Within transition-state theory on ωB97M-V//r²SCAN+rVV10, the reaction O-H* + Ti(NMe2)4 → O-Ti(NMe2)3* + HNMe2 (Ti(NMe2)4 = tetrakis(dimethylamido)titanium) at a full inhibitor layer of acetic acid (bound by AcOH + OH* → C2H3O2* + H2O; 3.4 per nm²), less one molecule per cell, on amorphous SiO2 with 4.1 OH per 100 Å² of surface (1.45 nm² cell, gas at 10 Pa) (remark: not checked against measurements; from a constrained structure, not a true saddle; one patch of a glass that a learned potential made; the slab has a lower form; with estimated vibrations) is found to have a Arrhenius activation energy of the reaction from the adsorbed state (250 °C) of 0.24 eV, a log10 of the rate constant of the reaction from the adsorbed state in s⁻¹ (250 °C) of 7.5, a log10 of the reverse rate constant in s⁻¹ (250 °C) of 2.2 and a log10 of the reaction probability per collision (250 °C) of -3.9.